Within r²SCAN, oxygen at an interstitial site (O_{i}) in w-aluminium nitride (charge state 0) (remark: such values missed their lab check) is found to have an initial-state N 1s core-level binding energy shift relative to the pristine crystal for an atom 1.5 Å from the defect center of 1.22 eV, an initial-state N 1s core-level binding energy shift relative to the pristine crystal for an atom 2.4 Å from the defect center of -0.41 eV, an average change in nitrogen 1s binding energy from its perfect-crystal value for 2 atoms 2.7 Å from the defect center (initial-state approximation) of -0.10 eV, an average change in nitrogen 1s binding energy from its perfect-crystal value for 2 atoms 2.9 Å from the defect center (initial-state approximation) of 0.02 eV, an average change in nitrogen 1s binding energy from its perfect-crystal value for 2 atoms 3.2 Å from the defect center (initial-state approximation) of 0.15 eV and an initial-state N 1s core-level binding energy shift relative to the pristine crystal for an atom 3.5 Å from the defect center of -0.19 eV.
Carbon replacing silicon (C_{Si}) in beta-trisilicon tetranitride (charge state -2) was studied in r²SCAN (remark: such values missed their lab check), where its initial-state N 1s core-level binding energy shift relative to the pristine crystal for an atom 2.9 Å from the defect center equals -0.82 eV, its initial-state N 1s core-level binding energy shift relative to the pristine crystal for an atom 3.4 Å from the defect center equals -1.01 eV and its initial-state N 1s core-level binding energy shift relative to the pristine crystal for an atom 3.8 Å from the defect center equals -1.27 eV.
Within r²SCAN, the boron-vacancy pair (B_{Ga}–V_{Ga}) in hexagonal gallium mononitride (charge state -3) (remark: such values missed their lab check) is found to have an initial-state N 1s core-level binding energy shift relative to the pristine crystal for an atom 1.1 Å from the defect center of -2.40 eV, an average change in nitrogen 1s binding energy from its perfect-crystal value for 2 atoms 2.3 Å from the defect center (initial-state approximation) of -0.89 eV, a nitrogen 1s initial-state core-level shift (CLS) in binding energy with respect to the pristine crystal, for the one atom with the lower value among 2 inequivalent types 2.7 Å from the center of the defect of -2.60 eV, an initial-state N 1s core-level binding energy shift relative to the pristine crystal for an atom 2.7 Å from the defect center (higher value of 2 inequivalent site types at that distance) of -2.53 eV, an initial-state N 1s core-level binding energy shift relative to the pristine crystal for an atom 3.2 Å from the defect center of -0.90 eV and an initial-state N 1s core-level binding energy shift relative to the pristine crystal for an atom 3.5 Å from the defect center of -2.49 eV.